DFT results

formula	symmetry	system	theory	remark	result
t-HfO2 (101) slab in vacuum (P42/nmc, 6 cation layers)	-	planes indexed in a 3.6 Å × 3.6 Å × 5.2 Å cell, no surface passivation, 2 substitutional Sc (Hf site, top cation layer) and 1 vacant O site per 45 Å² cell	r2SCAN+rVV10	not checked against measurements; includes the doped film's leaving its phase	mean bond-vector displacement upon doping in cation plane 1 from the face nearest the dopants 0.49 angstrom; mean bond-vector displacement upon doping in cation plane 2 from the face nearest the dopants 0.48 angstrom; mean bond-vector displacement upon doping in cation plane 3 from the face nearest the dopants 0.49 angstrom; mean bond-vector displacement upon doping in cation plane 4 from the face nearest the dopants 0.49 angstrom; mean bond-vector displacement upon doping in cation plane 5 from the face nearest the dopants 0.50 angstrom; mean bond-vector displacement upon doping in cation plane 6 from the face nearest the dopants 0.48 angstrom
SiH3Cl/PtSi(011) (b < a < c setting, Si-terminated) with 17.7 Pt/nm² preadsorbed	-	slab cell with a surface area of 1.58 nm²	RPBE//rev-vdW-DF2	the same calculation in rev-vdW-DF2 missed its lab check on clean surfaces; an adsorbed state may be short-lived; it may split as it lands; it binds differently on the clean surface	ΔE_ads relative to the clean surface (positive = weaker adsorption) 0.02 eV
NH2/NH-terminated β-Si3N4(0001) (6.0 NH2 nm⁻², 6.0 NH nm⁻²)	-	band of the wag of NH2 bonded to Si (one mode per cell) at the reacting site before the step N-H* + N-Hf(NH2)3* → (N)2Hf(NH2)2* + NH3 (earlier: HfCl4 binds at N-H and loses Cl as HCl, then NH3 replaces the grafted group's Cl with NH2, releasing HCl (three times)), 1.5 nm² per periodic cell	PBEsol	such values missed their lab check in r2SCAN+rVV10; less sure, as it couples to atoms that were held	vibrational frequency in the harmonic approximation 744 cm-1
GaF3(01-12) at its fivefold site	-	ligand transfer F* + SiCl4 → Cl* + SiFCl3, which hands Cl to a top Ga atom (originally bonded to 5 F; already with 1 Cl in place of as many F), 2.01 nm² slab cell	RPBE//r2SCAN+rVV10	not checked against measurements	initial-state adsorption energy E_ads (negative values indicate binding) 0.46 eV
a regular Zr-O bond near the interface of amorphous ZrO2 on amorphous Al2O3	-	1.3 Å into the amorphous ZrO2 from interface 1, total charge 0, reaction: Zr-O + H2 → Zr-H + H-O	r²SCAN	one path at one site in one model; not checked against measurements	activation barrier in the forward direction 0.38 eV; reverse energy barrier 0.76 eV; reaction energy (negative = exothermic) -0.38 eV
wz-CdS (P6_3mc) with 1.39% I substitution on the S sublattice, 2.8×10²⁰ cm⁻³	-	periodic dopant array, charge state q = 0, cell fixed to the undoped r2SCAN+rVV10 lattice, no SOC	TASK on r2SCAN geometries	not checked against measurements	ratio of doped to pristine band group velocity at the Fermi level, with supercell folding corrected for 1; unfolded spectral weight at the Fermi level 98 %; iodine admixture in the band at the Fermi energy 0.5 %; fraction of the band on the replaced host atom prior to doping, at the Fermi surface 0.6 %
aqueous Si-O hydrolysis of the Si(OH)2-O bond in the ring cluster Si(OH)2O(SiH2O)3 (model of SiO2), NH3-assisted	-	microsolvated by 3 extra waters, 1 mol/L etchant, associative route	r2SCAN-D4/SMD//B3LYP-D4	this method missed its lab check	free energy of activation ΔG_act (25 °C, max. rise from reactants or any prior minimum) 54.2 kJ mol⁻¹; log10 of the Eyring rate constant per bond (s⁻¹) at 25 °C and 1 M etchant 3.3
α-Al2O3	R-3c	Ge on Al's site next to interstitial O, charge 0, spin 1/2, about C1 symmetry, nucleus: Al with 7 O at 1.85 to 2.15 Å, 1.87 Å from the atom with the most spin	DD-PBE0 on HSE06 geometries	this charge is never the stable one; the isotropic part lacks core polarization	²⁷Al isotropic hyperfine coupling constant -32.2 MHz; ²⁷Al anisotropic hyperfine constant b (A∥ = a + 2b) 0.97 MHz
triniobium aluminide (Nb3Al)	Pm-3n	free-standing (110) slab, 0.64 nm thick,, 7-atomic-layer slab, Nb-terminated on both sides, unrelaxed spacing of 0.92 Å to the subsurface Al layer	r²SCAN	-	relaxed interlayer distance between layers 1 and 2 from the top 0.829 angstrom; relaxed interlayer distance between layers 2 and 3 from the top 0.890 angstrom; relaxed interlayer distance between layers 3 and 4 from the top 0.892 angstrom
gas-phase reactant complex of Nb(N(CH3)2)5 + H2O2 -> Nb(N(CH3)2)4(OOH) + HN(CH3)2 (protolysis)	-	singlet spin state	ωB97M-V//ωB97X-D3(BJ)	not checked against measurements	298 K enthalpy referenced to the isolated reactants -35.2 kJ mol⁻¹
the gas-phase oxidative addition CoH(PF3)3 + NH3 → CoH2(NH2)(PF3)3	-	-	transition-state theory with Eckart tunneling on ωB97M-V//ωB97X-D3(BJ)	this method missed its lab check on rates; a lower saddle may exist; needs a change of spin, so may be far slower; may be far slower at low pressure; the pair may be trapped as a complex; a path in another spin may be far faster	log10 of the rate constant in cm³ molecule⁻¹ s⁻¹ (100 °C, quintet path, high-pressure limit) -61.3; log10 of the rate constant in cm³ molecule⁻¹ s⁻¹ (200 °C, quintet path, high-pressure limit) -50.9; log10 of the rate constant in cm³ molecule⁻¹ s⁻¹ (300 °C, quintet path, high-pressure limit) -44.1; log10 of the rate constant in cm³ molecule⁻¹ s⁻¹ (400 °C, quintet path, high-pressure limit) -39.3
(V_N + O) near the interface of polar-oriented GaN with overlying Si3N4	-	Si3N4/GaN interface #1 (Ga-polar, (0001)), 1.5 Å on the amorphous Si3N4 side	TASK	one site in one model; a metastable level in HSE06; the defect moves or rebonds away from this site; the same calculation in HSE06 missed its lab check	E_t − E_v (+1/0), GaN 2.70 eV
a free-standing (101) film of 8 cation layers cut from polar orthorhombic (Pca21) Hf0.5Zr0.5O2	-	polar axis c, Hf and Zr in alternate planes, with 1 NH3 taken up on each face per 37 Å² cell	r2SCAN+rVV10	not checked against measurements; it may have no barrier to the lower form; sensitive to the arrangement of H; only metastable	E_vac at the face with positive polarisation charge referenced to E_vac at the face with negative polarisation charge -1.88 eV
an extra Ti atom in porous organosilicate glass (SiCOH) with two methyl groups to three Si	-	charge 0, mean over cells	r2SCAN+rVV10 on r2SCAN geometries	not checked against measurements; the glass is a bond-switching model; charge or spin leaves the guest in some cells; a lower path may be missing; a saddle is unconfirmed	activation barrier for moving 10 Å from the ground-state site 2.83 eV
amorphous-phase Ga2O3	-	O atom (bonded to 3 Ga; 2.73 Å from the defect) at an O vacancy with one H 2.1 Å away (charge -1; as H on metal; the missing O was bonded to 3 Ga; the metals nearest to the vacant site are Ga at 1.4 Å, Ga at 1.6 Å, Ga at 2.2 Å, Ga at 3.2 Å and Ga at 3.6 Å)	r²SCAN	such values missed their lab check; a learned potential made the glass; metals trap two of the electrons	electric quadrupole coupling constant C_Q of the O-17 nucleus 5.86 MHz; η (EFG) 0.37
the reactant complex of the gas-phase abstraction MoH2(EtCp)2 + O → MoH(EtCp)2 + OH	-	triplet	ωB97M-V//ωB97X-D3(BJ)	not checked against measurements	298 K enthalpy referenced to the isolated reactants -117.9 kJ mol⁻¹